First-principles data

| compound | symmetry | case | functional | result |
|---|---|---|---|---|
| InAl5Sb2As4 | Pm | - | TPSS | mean electron mass 0.14 electron masses |
| (10-10)-oriented Mo3Co3Al2 surface | R32 | slab thickness = 10.0 Å | optB88-vdW | work function 4.4 eV |